Simulation summary

HISS gives V_Ga near the interface of Si3N4 on the polar faces of Al0.25Ga0.75N (3.2 Å into the Al0.25Ga0.75N from interface 1, the metal face, (0001), of Al0.25Ga0.75N against Si3N4, at a site bonded to 4 N, Fermi level at the VBM of Al0.25Ga0.75N, against α-Ga) (remark: one site in one model; the defect moves or rebonds away from this site; a hybrid's energy for a metal is a doubtful reference; not checked against measurements) a formation energy of the +4 charge state of 3.17 eV and a formation energy of the +3 charge state of 3.78 eV.

optB88-vdW//rev-vdW-DF2 predicts that CCCH2CHC(O)O adsorbed on Ir(100) (remark: the same calculation in rev-vdW-DF2 missed its lab check) has a formation energy referenced to gas-phase CH4, H2O and H2 of 5.13 eV.